First-principles data

HfCuGe2 [P4/nmm, no. 129], (112) facet; r2SCAN meta-GGA (remark: on (112), with the saddle 0.46 eV below the gas); energy barrier for dissociating gaseous NH3 on the surface (r²SCAN) 0.00 eV
ThCuAsP [P4/nmm, no. 129], (102) facet; r2SCAN meta-GGA (remark: on (102), with the saddle 0.46 eV below the gas); energy barrier for dissociating gaseous NH3 on the surface (r²SCAN) 0.00 eV
Tm3Cu4Ge4 [Immm, no. 71], (110) facet; r2SCAN meta-GGA (remark: on (110), with the saddle 0.25 eV below the gas); energy barrier for dissociating gaseous NH3 on the surface (r²SCAN) 0.00 eV
LaNiAl2 [Cmcm], (010) surface; r2SCAN meta-GGA; energy barrier for dissociating gaseous NH3 on the surface (r²SCAN) 0.00 eV; activation barrier Ea for NH3(ads) dissociation calculated with the r2SCAN functional 0.67 eV; DFT-r2SCAN transition-state energy for bond cleavage in NH3 -0.17 eV; NH3 adsorption energy ΔE_ads in the molecular state from r2SCAN -0.84 eV; DFT-r2SCAN energy of side-by-side NH3 dissociation products -2.09 eV
LaCuAs2 [P4/nmm, no. 129], (102) facet; r2SCAN meta-GGA (remark: on (102), with the saddle 0.05 eV below the gas); energy barrier for dissociating gaseous NH3 on the surface (r²SCAN) 0.00 eV
SrCoN [Cmcm], (110) surface; r2SCAN meta-GGA; energy barrier for dissociating gaseous NH3 on the surface (r²SCAN) 0.00 eV; activation barrier Ea for NH3(ads) dissociation calculated with the r2SCAN functional 0.22 eV; DFT-r2SCAN transition-state energy for bond cleavage in NH3 -0.47 eV; NH3 adsorption energy ΔE_ads in the molecular state from r2SCAN -0.69 eV; DFT-r2SCAN energy of side-by-side NH3 dissociation products -0.81 eV
ScFe2Si2 [I4/mmm, no. 139], (001) facet; r2SCAN meta-GGA (remark: on (001), with the saddle 0.39 eV below the gas); energy barrier for dissociating gaseous NH3 on the surface (r²SCAN) 0.00 eV
LaNiGa2 [Cmcm, no. 63], (010) facet; r2SCAN meta-GGA; energy barrier for dissociating gaseous NH3 on the surface (r²SCAN) 0.00 eV; activation barrier Ea for NH3(ads) dissociation calculated with the r2SCAN functional 0.70 eV; DFT-r2SCAN transition-state energy for bond cleavage in NH3 -0.14 eV; NH3 adsorption energy ΔE_ads in the molecular state from r2SCAN -0.84 eV; DFT-r2SCAN energy of side-by-side NH3 dissociation products -1.67 eV